Calculated properties

diamond cubic silicon, W on a lattice site, neutral, 2 unpaired electrons by HSE06 (partly with r2SCAN force constants) + T-matrix (remark: not checked against measurements; leaves out scattering by the defect's spin or reorientation; from a small supercell, whose images affect the defect strongly) → lowest resonant phonon-scattering frequency (sharp or broad, from the scattering phase shifts) 2.1 THz
surface-hydroxylated anatase TiO2(001) (4.7 OH_t/nm²), surface Ti atom (bonded to 4 O, and to O of the adsorbate; 1.5 Å below the adsorbate-free surface's top heavy atom) beside reacted MeCHO (turned into C2H5O2 (with OH from the slab, on Ti)), coverage 0.78 per nm² by r2SCAN+rVV10 (remark: the real surface's full reconstruction is left out; other products may be lower) → shortest bond length Ti-O 1.78 Å, longest bond length Ti-O 2.04 Å, bond length Ti-O (to the adsorbate) 1.78 Å
nonpolar layered hexagonal Al0.75Sc0.25N with its layers held flat and titanium substituting for 8.33% of the cations and carbon for 8.33% of the anions, stress-free, one quasi-random Al32Sc12Ti4C4N44 cell by DFT-PBEsol (remark: not checked against measurements) → lattice constant a 3.423 Å, lattice constant c 4.274 Å
CH3C(O)CHC(CH2)O* → CH2C(O)CHC(CH2)O* + H* on Al/Ru-terminated RuAl(110) by harmonic transition-state theory on r2SCAN+rVV10//rev-vdW-DF2 (remark: the same calculation in rev-vdW-DF2 missed its lab check on barriers; the slab's lower magnetic state isn't used) → log10 of the forward rate constant in s⁻¹ (200 °C) 11.1, log10 of the forward rate constant in s⁻¹ (300 °C) 11.4, log10 of the forward rate constant in s⁻¹ (400 °C) 11.6, log10 of the backward rate constant in s⁻¹ (300 °C, per site at unit coverages) 8.2
hydroxylated (0001) surface of α-Al2O3 with a bridging OH density of 15.3 nm⁻², Cl atom (in Cl2Si; bonded to Si; accepting an H bond from O; Cl-Si 2.19 Å) of the adsorbed product of the step O-H* + O-SiCl3* → (O)2SiCl2* + HCl (earlier: SiCl4 binds at O-H and loses Cl as HCl), coverage 0.73 per nm² by HSE06 ΔSCF on r2SCAN+rVV10 geometries (remark: its lab check passed, but had no case like this; the product may have lower forms) → core-level Cl 2p3/2 binding energy (from the vacuum level of the adsorbate-free surface, calibrated to one measured line) 203.37 eV
trigonal Pd2Al3 [P-3m1, no. 164], free-standing (0001) nanofilm (thickness 2.06 nm), 20 atomic layers, both faces Al-terminated and cut 1.02 Å above the next Pd layer, 300 K, current along [11-20] by PBEsol + non-self-consistent spin-orbit coupling on rescaled r2SCAN geometries (remark: not checked against measurements) → ballistic conductance per width (Fermi level shifted by -0.2 eV) 14.8 G₀/nm, ballistic conductance per width (Fermi level shifted by -0.1 eV) 14.0 G₀/nm, ballistic conductance per width (Fermi level shifted by +0.1 eV) 13.9 G₀/nm, ballistic conductance per width (Fermi level shifted by +0.2 eV) 14.0 G₀/nm
cubic InAl3As4 [P-43m, no. 215], Cu substitutional on Al, an ordered alloy by DD-RSH-CAM (remark: this method missed its lab check on levels) → zero phonon line (electron capture at charge -1) 0.84 eV, relaxation energy (electron capture at charge -1) 0.14 eV, mean phonon energy (electron capture at charge -1) 26 meV, lower bound on the Huang Rhys factor (electron capture at charge -1) 5.3, classical barrier to nonradiative capture (electron capture at charge -1) 0.86 eV, emission peak if radiative (electron capture at charge -1) 0.70 eV
zincblende gallium arsenide [F-43m, no. 216], W substitutional on Ga, charge 0, spin 1/2, about D2d symmetry, nucleus: As with 4 Ga at 2.45 to 2.46 Å, 4.71 Å from the atom with the most spin, mean of 8 alike by DD-PBE0 on HSE06 geometries (remark: the ground state is unsure) → quadrupole coupling eQVzz/h of ⁷⁵As -2.83 MHz, net spin on the atom (in its Voronoi cell) 0.004 electrons
V_O near the HfO2/Ge(001) interface, 1.1 Å into the amorphous HfO2 from interface 2, the lower (001) face of Ge against HfO2, at a site bonded to 1 Ge + 1 Hf by HISS (remark: one site in one model; one charge is only metastable; the same calculation in HSE06 missed its lab check) → transition level above valence band of Ge (-1/-2) 1.73 eV
polar Pca2₁ phase of ZrO2 with 3.12 cat.% Y and H on 1.56% of anion sites, stress-free, one quasi-random Zr31YO63H cell, uniform polarization reversal through the tetragonal structure by DFT-r2SCAN (remark: not checked against measurements) → switching barrier 39.0 meV per formula unit, energy of the reversed state relative to the start, with the dopants left in place 6.3 meV per formula unit, spontaneous polarization (half the charge switched along c) 49.5 μC/cm²
zincblende aluminum arsenide [F-43m, no. 216], Al on the As site, net spin 3 μB at charge +1 and 2 μB at charge 0 by DFT-HSE06 (remark: such values missed their lab check) → relaxation energy (charge +1, from the geometry of charge 0) 0.29 eV, Huang Rhys factor (charge +1, from the geometry of charge 0) 13, effective phonon energy (charge +1, along the +1/0 configuration coordinate) 21 meV, relaxation energy (charge 0, from the geometry of charge +1) 0.31 eV, Huang Rhys factor (charge 0, from the geometry of charge +1) 12, effective phonon energy (charge 0, along the +1/0 configuration coordinate) 24 meV
the aqueous half-reaction [WOF4(OH)]⁻ + e⁻ ⇌ [WOF4(OH)]²⁻ by PBE0-D3(BJ)/SMD//B3LYP-D4 with no outer waters and a literature proton hydration energy (remark: the same calculation in ωB97M-V/SMD missed its lab check; the method's mean absolute error on like measurements is 0.38 V) → standard reduction potential vs SHE -0.77 V
•Si≡O3 defect near the interface of SiO2 on Si-strained Si0.5Ge0.5(001), 3.6 Å into the amorphous SiO2 from interface 2, total charge 0, reaction: Si-F + H2O → Si-OH + HF by r2SCAN + transition-state theory with a kT/h prefactor (remark: one path at one site in one model; not checked against measurements) → log10 of the zero-point-corrected forward rate per second (at 125 °C) -1.3, log10 of the zero-point-corrected forward rate per second (at 400 °C) 4.7
Zr at the Σ11 (113)[1-10] STGB in bcc Mo, most stable site, one solute atom per 0.99 nm² by DFT-r2SCAN → shortest Zr-Mo distance from the solute 2.77 Å, Bader charge of the Zr solute 1.46 e, Hirshfeld magnetic moment of the Zr solute 0.00 μB, Voronoi volume of the Zr solute 20.7 Å³
amorphous Ga-Zn oxide (Ga:Zn = 5:1), O atom (bonded to 3 Ga; 3.36 Å from the defect) at an O vacancy (charge +2; the missing O was bonded to 3 Ga; nearest metals Ga at 2.6 Å, Ga at 2.7 Å, Ga at 2.8 Å, Ga at 3.0 Å and Ga at 3.4 Å) by DFT-r2SCAN (remark: not checked against measurements; a learned potential made the glass; without the cell's charged background, about 0.2 eV higher per unit of positive charge; with the core hole its sign may differ) → initial-state O 1s binding-energy shift (relative to its element's mean in the defect-free film) 0.10 eV, initial-state O 1s binding-energy shift (relative to the same atom without the defect) 0.07 eV
amorphous mixed oxide of indium, gallium and zinc in the atomic proportions 2:3:1, In atom (neighbours O at 2.09, 2.11, 2.16, 2.16 and 2.44 Å; nearest metal Ga at 3.24 Å; 2.3 Å from the defect) at an O vacancy with one H 3.4 Å away (charge 0; as H on metal; the missing O was bonded to 2 In and 2 Ga; the metals nearest to the vacant site are In at 2.2 Å, In at 2.3 Å, Zn at 2.4 Å, In at 2.7 Å and Ga at 3.2 Å) by HSE06 on r2SCAN geometries (remark: not checked against measurements; a learned potential made the glass; this method's Ga and In couplings were 30 to 70% too small in two measured radicals; the isotropic part lacks core polarization; this form is never the stable one in HSE06) → isotropic ¹¹⁵In hyperfine coupling 1524 MHz, principal ¹¹⁵In hyperfine value (smallest in size) 1499 MHz, principal ¹¹⁵In hyperfine value (middle in size) 1501 MHz, principal ¹¹⁵In hyperfine value (largest in size) 1572 MHz
amorphous mixed oxide of indium, gallium and zinc in the atomic proportions 1:1:2, O atom (bonded to 1 In and 2 Zn; 3.63 Å from the defect) at an O vacancy (charge +2; the missing O was bonded to 2 In, 1 Ga and 1 Zn; nearest metals In at 2.3 Å, Zn at 2.5 Å, Ga at 2.8 Å, In at 2.8 Å and Ga at 3.0 Å) by DFT-r2SCAN (remark: not checked against measurements; a learned potential made the glass; without the cell's charged background, about 0.2 eV higher per unit of positive charge; with the core hole its sign may differ) → initial-state O 1s binding-energy shift (relative to its element's mean in the defect-free film) -0.51 eV, initial-state O 1s binding-energy shift (relative to the same atom without the defect) 0.03 eV
β-Si3N4(0001) with 6.0 NH2 and 6.0 NH per nm², reaction N-H* + N-SiH2Cl* → (N)2SiH2* + HCl (later ligand exchange; following N-H* + SiH2Cl2 → N-SiH2Cl* + HCl; the grafted Si is bonded to one NH of the surface), 1.50 nm² cell by RPBE//r2SCAN+rVV10 (remark: r2SCAN+rVV10 missed its lab check on barriers; may be largely strain; other bonds change too; the path ends above the lowest product, and the step's own rise may be far lower) → overall barrier (largest rise from any state to a later one, desorption included) 1.60 eV
hexagonal cobalt [P6_3/mmc, no. 194], randomly distributed B interstitials, 12.0 per 100 lattice sites, begun with parallel moments, atoms at rest, averaged over directions by PBEsol + Kubo-Greenwood (remark: not checked against measurements; functionals differ widely on it; from only two cells; many defects may have changed form on relaxing; a cell changed shape, which a film might not allow) → residual resistivity of one spin channel alone (spin parallel to the starting moments) 66 μΩ cm, residual resistivity of one spin channel alone (spin antiparallel to the starting moments) 190 μΩ cm
O3* → O2* + O* on Rh(111) at an hfac precoverage of 1.3 nm⁻², 1.57 nm² cell, hfac: hexafluoroacetylacetonate by harmonic transition-state theory on rev-vdW-DF2 (remark: this method missed its lab check on clean surfaces' barriers; no saddle, as the path falls straight to the products; may be too fast, as any rise to the separated fragments isn't counted; a reactant or product has no intact minimum) → log10 of the backward rate constant in s⁻¹ (300 °C, per site at unit coverages) -7.7
Bi solute at the Σ9 (111)/(-1-15)[1-10] asymmetric tilt GB in fcc Cu, one solute atom per 1.00 nm² by DFT-r2SCAN (remark: not checked against measurements) → free-surface segregation energy from a substitutional site in bulk Cu (negative if bound) (solute left where the cleavage finds it) -2.76 eV
aqueous cleavage of the Si-H bond of Si(OH)-H on an edge of a ten-atom cage cut from silicon and capped with H, as on a (100) face (a cluster model of silicon) by OH⁻ with N(CH3)4⁺, 3 further explicit waters, etchant at 1 mol/L, its parts already together, associative path by PBE0-D3(BJ)/SMD//B3LYP-D4 (remark: this method missed its lab check) → Gibbs energy of the reactant complex relative to the separated reactants (25 °C) -24.6 kJ/mol, Gibbs energy of the first transition state relative to the separated reactants (Si-O forms, 25 °C) 30.6 kJ/mol, Gibbs energy of the intermediate relative to the separated reactants (adduct, 25 °C) 1.5 kJ/mol, Gibbs energy of the second transition state relative to the separated reactants (Si-H breaks and H transfer, 25 °C) 32.0 kJ/mol, Gibbs energy of the product complex relative to the separated reactants (25 °C) -89.2 kJ/mol
Hf0.5Zr0.5O2/SiO2 on Si(001), Zr atom (bonded to 6 O at 1.98 to 2.30 Å; 2.4 Å from the defect's centre; 3.2 Å into the amorphous Hf0.5Zr0.5O2 from the SiO2/Hf0.5Zr0.5O2 interface nearest the channel's lower face) at an O vacancy (charge +2; 0.9 Å into the amorphous Hf0.5Zr0.5O2 from the SiO2/Hf0.5Zr0.5O2 interface nearest the channel's lower face) in a stack by PBEsol ΔSCF on HSE06 geometries (remark: atoms' shifts narrowly missed their lab check; one small model of the interface; includes a wider rearrangement of the stack; atoms move off their sites; without the defect, a final state kept from drawing electrons into an empty level; a final state kept from drawing electrons into an empty level) → core-level Zr 3d binding-energy shift (relative to the same atom without the defect) -0.07 eV, initial-state part of the Zr 3d shift (relative to the same atom without the defect) -0.07 eV, final-state (screening) part of the Zr 3d shift (relative to the same atom without the defect) 0.00 eV
free-standing defect-free H-phase WSe2 monolayer with one Pt adatom, at 4% biaxial tensile strain by rev-vdW-DF2 on r2SCAN+rVV10 geometries (remark: the same calculation in r2SCAN+rVV10 missed its lab check; the top is a crossing of two electronic states) → energy relative to the free atom (at the transition state for passing through) -1.90 eV
amorphous mixed oxide of indium, gallium and zinc in the atomic proportions 4:1:1, hydroxyl's O at interstitial H (charge +1) by r2SCAN with half a core hole (remark: such values missed their lab check; a learned potential made the glass; some sites aren't minima in HSE06; some sites include a lasting rearrangement of the glass) → centroid of the O K-edge absorption (over 528 to 548 eV, with 1 eV broadening, calibrated to ZnO's measured peak, mean over the 4 sites where it's bonded to 2 In) 539.88 eV, centroid of the O K-edge absorption (over 528 to 548 eV, with 1 eV broadening, calibrated to ZnO's measured peak, mean over the 4 sites where it's bonded to 2 In and 1 Ga) 540.13 eV, centroid of the O K-edge absorption (over 528 to 548 eV, with 1 eV broadening, calibrated to ZnO's measured peak, mean over the 6 sites where it's bonded to 2 In and 1 Zn) 539.91 eV, centroid of the O K-edge absorption (over 528 to 548 eV, with 1 eV broadening, calibrated to ZnO's measured peak, mean over the 11 sites where it's bonded to 3 In) 539.79 eV, shift of the onset of the O K-edge absorption (relative to the same atom without the defect, mean over 30 sites) 2.01 eV, shift of the onset of the O K-edge absorption (relative to the same atom without the defect, lowest of 30 sites) 1.04 eV
Ni(CH3CH(CH2)NC(CH3)NCH(CH3)CH3)(iPr-amd) adsorbed on Ni/Si-terminated NiSi(010) (axes b < a < c), iPr-amd: N,N'-diisopropylacetamidinate by r2SCAN+rVV10//rev-vdW-DF2 (remark: the same calculation in rev-vdW-DF2 missed its lab check; the surface itself rearranges; some starts fell apart, so it may be short-lived) → formation energy (against Ni(s), CH4(g), NH3(g) and H2(g)) 11.59 eV
amorphous oxide of In and Ga in the atomic ratio 1:1, Ga atom (bonded to 4 O; to 5 O without the defect; 3.95 Å from the defect) at an O vacancy with one H 2.1 Å away (charge -1; as H on metal; the missing O was bonded to 2 In and 1 Ga; the metals nearest to the vacant site are Ga at 1.6 Å, In at 2.0 Å, In at 2.2 Å, In at 3.7 Å and Ga at 3.7 Å) by LAK on r2SCAN geometries (remark: such values missed their lab check; a learned potential made the glass; it may ionize in a larger cell; metals trap two of the electrons, and in HSE06 such forms are almost never as stable as charge +1) → quadrupole coupling C_Q of ⁷¹Ga 21.2 MHz
amorphous Ga-Zn oxide (Ga:Zn = 2:1), O atom (bonded to 2 Ga and 1 Zn; 3.45 Å from the defect) at an O vacancy (charge 0; the missing O was bonded to 2 Ga and 1 Zn; nearest metals Ga at 1.4 Å, Zn at 1.7 Å, Ga at 1.8 Å, Zn at 3.3 Å and Ga at 3.5 Å) by DFT-r2SCAN (remark: not checked against measurements; a learned potential made the glass; with the core hole its sign may differ) → initial-state O 1s binding-energy shift (relative to its element's mean in the defect-free film) -0.57 eV, initial-state O 1s binding-energy shift (relative to the same atom without the defect) -0.13 eV
clean (10-10)-oriented AlN surface, reaction SiH2Cl2(g) → SiH2Cl* + Cl* (dissociative adsorption; SiH2Cl goes to the N atom and Cl to the Al atom) at two bonded surface atoms (bare Al and bare N), 1.23 nm² cell by HSE06-D3(BJ)//r2SCAN+rVV10 (remark: not checked against measurements) → adsorption energy before reaction (negative if bound) -4.26 eV
Cd-S bond breaking by H2O in the water-solvated Cd(OH)(H2O)2-SH cluster model of CdS, 3 further explicit waters, in pure water, hydrolysis by r2SCAN-D4/SMD//B3LYP-D4 (remark: this method missed its lab check; the metal has fewer neighbors than in many solids, so may react far more easily than its film; the metal may hold too few waters; ωB97M-V's barriers on metals are below measured ones) → Gibbs energy barrier at 25 °C (largest rise from the reactants or any minimum reached first) 62.2 kJ/mol, log10 of the Eyring rate per bond in s⁻¹ (25 °C, in pure water) 1.9
W(110) surface with a 1/2 ML (2×1) oxygen overlayer in threefold sites, Cl atom (in ClMoO2; bonded to Mo) of the adsorbed product of the step MoO2Cl2 → MoO2Cl* + Cl*, coverage 0.88 per nm² by PBEsol ΔSCF on r2SCAN+rVV10 geometries (remark: its lab check passed, but had no case like this; the product may have lower forms) → core-level Cl 2p3/2 binding energy (from the Fermi level, calibrated to one measured line) 198.25 eV
cubic InAl3P4 [P-43m, no. 215], vanadium substitutional on Al, an ordered alloy by DFT-r2SCAN → Bader charge of the V atom (defect charge +1) 1.38 e, Bader charge of the V atom (defect charge 0) 1.33 e, Bader charge of the V atom (defect charge -1) 1.18 e